Crystal, Method, Shortest bond from adsorbate Pt to surface Si [Å], Shortest bond from adsorbate Pt to surface Pt [Å], Shortest bond from adsorbate C to surface Si [Å], Longest C-C bond length within the adsorbate [Å], Longest Pt-C bond length within the adsorbate [Å]
Pt(MeCp) adsorbed on Si-terminated PtSi(011) (axes b < a < c), rev-vdW-DF2, 2.33, 2.76, 1.98, 1.52, 2.30